Computed values

Within PBEsol+U, Sr2LaRhO6 (P2_1/c, monoclinic) is found to have a high-frequency relative permittivity of 12.2, an ionic dielectric constant ε_ion of 18.6, a refractive index of 3.50, a birefringence δ of 0.580, an optical reflectivity at photon energies below Eg of 0.308 and an electronic polarisability of 27.1 Å³ per formula unit. Within r2SCAN, Ca2MgMoO6 (P2_1/c, monoclinic) is found to have a high-frequency relative permittivity of 4.49, an ionic dielectric constant ε_ion of 17.5, a refractive index of 2.12, a birefringence δ of 0.037, an optical reflectivity at photon energies below Eg of 0.129 and an electronic polarisability of 14.8 Å³ per formula unit. Within r2SCAN and r2SCAN+rVV10, Bi2Ge2Se5 (P-3m1, trigonal) (remark: has imaginary modes) is found to have a high-frequency relative permittivity of 21.9, a refractive index of 4.68, a birefringence δ of 0.996, an optical reflectivity at photon energies below Eg of 0.420, an electronic polarisability of 48.6 Å³ per formula unit and a maximum polar LO phonon wavenumber of 188 cm⁻¹. Within r2SCAN+U and HSE06, BiMgMnO6 (P-1, triclinic) is found to have a high-frequency relative permittivity of 10.8, an ionic dielectric constant ε_ion of 22.1, a refractive index of 3.28, a birefringence δ of 2.023, an optical reflectivity at photon energies below Eg of 0.284 and an electronic polarisability of 18.5 Å³ per formula unit.